DFT results

ωB97M-V//ωB97X-D3(BJ) predicts that the product complex of the gas-phase ligand exchange MoO(CH3)Cl3 + Al(CH3)3 → MoO(CH3)2Cl2 + Al(CH3)2Cl (singlet) (remark: not checked against measurements) has a H(298 K) − ΣH(free reactants, 298 K) of -134.1 kJ/mol. ωB97M-V//ωB97X-D3(BJ) gives a reaction intermediate of TaCl$_5$ + Ga(CH$_3$)$_3$ → Ta(CH$_3$)Cl$_4$ + Ga(CH$_3$)$_2$Cl (ligand exchange, gas phase) (singlet state, old and new bonds both present) (remark: not checked against measurements) a H(298 K) − ΣH(free reactants, 298 K) of -50.3 kJ/mol. ωB97M-V//ωB97X-D3(BJ) gives the product complex of the gas-phase protolysis Rh(MeCp)(chd) + CH3SH → Rh(CH3S)(chd) + MeCpH (singlet; MeCpH: 1-methylcyclopentadiene, chd: 1,3-cyclohexadiene) (remark: not checked against measurements) a H(298 K) − ΣH(free reactants, 298 K) of 30.1 kJ/mol. ωB97M-V//ωB97X-D3(BJ) predicts that the initial complex formed between WO(OH)2F2 and H2O in the gas phase before protolytic cleavage to WO(OH)3F and HF (singlet) (remark: not checked against measurements) has a H(298 K) − ΣH(free reactants, 298 K) of -63.5 kJ/mol. r2SCAN-D4//ωB97X-D3(BJ) predicts that the product complex of the gas-phase oxygen transfer Rh(acac)(cod) + N2O → RhO(acac)(cod) + N2 (singlet; acac: acetylacetonate, cod: 1,5-cyclooctadiene) (remark: not checked against measurements; spin-contaminated) has a H(298 K) − ΣH(free reactants, 298 K) of 43.5 kJ/mol. PBE0-D3(BJ)//ωB97X-D3(BJ) predicts that an intermediate of the gas-phase ligand exchange Ir(EtCp)(CO)2 + AlH3 → IrH(CO)2 + AlH2(EtCp) (singlet state, old and new bonds both present) (remark: not checked against measurements) has a H(298 K) − ΣH(free reactants, 298 K) of -69.9 kJ/mol. PBE0-D3(BJ)//ωB97X-D3(BJ) predicts that an intermediate of the gas-phase oxidative addition Ir(acac) + CH4 → IrH(acac)(CH3) (singlet, with both the old and the new bonds; acac: acetylacetonate) (remark: not checked against measurements) has a H(298 K) − ΣH(free reactants, 298 K) of -79.8 kJ/mol. PBE0-D3(BJ)//ωB97X-D3(BJ) gives the product complex of the gas-phase protolysis MoHCp(CO)3 + HI → MoHI(CO)3 + CpH (total electron spin 0) (remark: not checked against measurements) a H(298 K) − ΣH(free reactants, 298 K) of 22.8 kJ/mol. PW6B95-D3(BJ)//ωB97X-D3(BJ) gives the reactant complex of the gas-phase ligand exchange Ni(CH2CHCH2)Cp + Al(C2H5)3 → Ni(C2H5)Cp + Al(CH2CHCH2)(C2H5)2 (total electron spin 0) (remark: not checked against measurements) a H(298 K) − ΣH(free reactants, 298 K) of -46.6 kJ/mol. ωB97M-V//ωB97X-D3(BJ) predicts that the reactant complex of the gas-phase reaction MoH2Cp2 + SiCl(OSiH3)3 → MoHCp2Cl + SiH(OSiH3)3 (singlet; second reactant: a molecular model of a chloride; surface modeled: silica) (remark: not checked against measurements) has a H(298 K) − ΣH(free reactants, 298 K) of -34.6 kJ/mol. ωB97M-V//ωB97X-D3(BJ) predicts that the reactant complex of the gas-phase protolysis Ta(CH3)3Cl2 + HI → Ta(CH3)2Cl2I + CH4 (singlet) (remark: not checked against measurements) has a H(298 K) − ΣH(free reactants, 298 K) of -8.9 kJ/mol. PBE0-D3(BJ)//ωB97X-D3(BJ) predicts that the product complex of the gas-phase abstraction YCl3 + SiCl3 → YCl2 + SiCl4 (doublet) (remark: not checked against measurements) has a H(298 K) − ΣH(free reactants, 298 K) of -67.6 kJ/mol. PBE0-D3(BJ)//ωB97X-D3(BJ) gives the initial complex formed between SiF4 and (CH3)2NNH2 in the gas phase before protolytic cleavage to SiF3NHN(CH3)2 and HF (singlet) (remark: not checked against measurements) a H(298 K) − ΣH(free reactants, 298 K) of -47.5 kJ/mol. PBE0-D3(BJ)//ωB97X-D3(BJ) gives the product complex of the gas-phase protolysis InCp + HBr → InBr + CpH (singlet) (remark: not checked against measurements) a H(298 K) − ΣH(free reactants, 298 K) of -78.9 kJ/mol. ωB97M-V//ωB97X-D3(BJ) predicts that the pre-abstraction complex for Nb(CH$_3$)$_3$Cl$_2$ + SiCl$_3$ → Nb(CH$_3$)$_3$Cl + SiCl$_4$ (gas phase) (spin-1/2 state) (remark: not checked against measurements) has a H(298 K) − ΣH(free reactants, 298 K) of -14.6 kJ/mol. PW6B95-D3(BJ)//ωB97X-D3(BJ) predicts that the product complex of the gas-phase protolysis YCp3 + HCOOH → Y(HCOO)Cp2 + CpH (singlet) (remark: not checked against measurements) has a H(298 K) − ΣH(free reactants, 298 K) of -106.2 kJ/mol. PW6B95-D3(BJ)//ωB97X-D3(BJ) gives the product complex of the gas-phase protolysis Ru(C2H5)Cp(CO)2 + CH3CH2OH → Ru(CH3CH2O)(C2H5)(CO)2 + CpH (singlet) (remark: not checked against measurements) a H(298 K) − ΣH(free reactants, 298 K) of 107.9 kJ/mol. ωB97M-V//ωB97X-D3(BJ) predicts that the pre-reaction complex of the gas-phase protolysis TiH$_2$F$_2$ + H$_2$ → TiH$_3$F + HF (total electron spin 0) (remark: not checked against measurements) has a H(298 K) − ΣH(free reactants, 298 K) of -0.1 kJ/mol. PBE0-D3(BJ)//ωB97X-D3(BJ) gives the initial complex formed between WBr3F2 and HF in the gas phase before protolytic cleavage to WBr2F3 and HBr (doublet) (remark: not checked against measurements; strong spin-orbit coupling is left out) a H(298 K) − ΣH(free reactants, 298 K) of -41.5 kJ/mol. PBE0-D3(BJ)//ωB97X-D3(BJ) gives the precursor complex in the gas-phase ligand metathesis of Ta(CH$_3$)$_2$F$_3$ with Al(CH$_3$)$_3$ giving Ta(CH$_3$)$_3$F$_2$ and Al(CH$_3$)$_2$F (total electron spin 0) (remark: not checked against measurements) a H(298 K) − ΣH(free reactants, 298 K) of -49.2 kJ/mol. r2SCAN-D4//ωB97X-D3(BJ) gives the reactant complex of the gas-phase ligand exchange Ir(hfac)(CO)2 + AlCl3 → IrCl(CO)2 + Al(hfac)Cl2 (singlet; hfac: hexafluoroacetylacetonate) (remark: not checked against measurements) a H(298 K) − ΣH(free reactants, 298 K) of -52.2 kJ/mol. r2SCAN-D4//ωB97X-D3(BJ) gives the reactant complex of the gas-phase oxidative addition Cu(acac) + HI → CuH(acac)I (singlet; acac: acetylacetonate) (remark: not checked against measurements) a H(298 K) − ΣH(free reactants, 298 K) of -86.3 kJ/mol. r2SCAN-D4//ωB97X-D3(BJ) gives the reactant complex of the gas-phase protolysis Sb(N(CH3)2)3 + CH3OH → Sb(N(CH3)2)2(CH3O) + HN(CH3)2 (singlet) (remark: not checked against measurements) a H(298 K) − ΣH(free reactants, 298 K) of -28.4 kJ/mol. PW6B95-D3(BJ)//ωB97X-D3(BJ) predicts that the reactant complex of the gas-phase abstraction Ru(cod)(CO)3 + O → Ru(cyclo[CH2CH2CHCHCH2CHCHCH])(CO)3 + OH (triplet; cod: 1,5-cyclooctadiene) (remark: not checked against measurements) has a H(298 K) − ΣH(free reactants, 298 K) of -130.2 kJ/mol. PW6B95-D3(BJ)//ωB97X-D3(BJ) predicts that a reaction intermediate of NbF$_5$ + Ga(CH$_3$)$_3$ → Nb(CH$_3$)F$_4$ + Ga(CH$_3$)$_2$F (ligand exchange, gas phase) (singlet state, old and new bonds both present) (remark: not checked against measurements) has a H(298 K) − ΣH(free reactants, 298 K) of -49.0 kJ/mol. ωB97M-V//ωB97X-D3(BJ) gives the entrance-channel complex of the gas-phase RuCl2(CO)2 + SiH2Cl2 → RuH(SiHCl2)Cl2(CO)2 oxidative addition (singlet) (remark: not checked against measurements) a H(298 K) − ΣH(free reactants, 298 K) of -67.2 kJ/mol. r2SCAN-D4//ωB97X-D3(BJ) predicts that the reactant complex of the gas-phase ligand exchange Ni(CH2CHCH2)Cp + Ga(CH3)3 → Ni(CH3)Cp + Ga(CH2CHCH2)(CH3)2 (singlet) (remark: not checked against measurements) has a H(298 K) − ΣH(free reactants, 298 K) of -24.2 kJ/mol. ωB97M-V//ωB97X-D3(BJ) gives the precursor complex in the gas-phase ligand metathesis of TaH$_2$(CH$_3$)Cl$_2$ with BH$_3$ giving TaH$_3$Cl$_2$ and BH$_2$CH$_3$ (total electron spin 0) (remark: not checked against measurements) a H(298 K) − ΣH(free reactants, 298 K) of -156.8 kJ/mol. PW6B95-D3(BJ)//ωB97X-D3(BJ) (ωB97X-V for some structures) gives the reactant complex of the gas-phase ligand exchange ReCl5 + SiH2I2 → ReCl4I + SiH2ClI (triplet) (remark: not checked against measurements; strong spin-orbit coupling is left out) a H(298 K) − ΣH(free reactants, 298 K) of -21.9 kJ/mol. r2SCAN-D4//ωB97X-D3(BJ) gives the reactant complex of the gas-phase ligand exchange Pt(acac)2 + Al(CH3)2Cl → Pt(acac)Cl + Al(acac)(CH3)2 (singlet; acac: acetylacetonate) (remark: not checked against measurements) a H(298 K) − ΣH(free reactants, 298 K) of -77.8 kJ/mol. ωB97M-V//ωB97X-D3(BJ) gives the product complex of the gas-phase protolysis MoCp2Cl2 + HI → MoCp2ClI + HCl (total electron spin 0) (remark: not checked against measurements) a H(298 K) − ΣH(free reactants, 298 K) of -57.3 kJ/mol.